First-principles data

vanadium indium carbide (V$_{2}$InC) in P6$_{3}$/mmc (ε$_{biax}$ = +3% in the (0001) plane) was studied in r2SCAN meta-GGA, where its unit-cell edge length a equals 3.099 Å, its c equals 13.19 Å, its density equals 6.926 g/cc, its mean nearest-neighbour distance equals 2.264 Å, its shortest In nearest-neighbour distance equals 2.916 Å and its distance from In to its farthest first-shell neighbor equals 3.099 Å.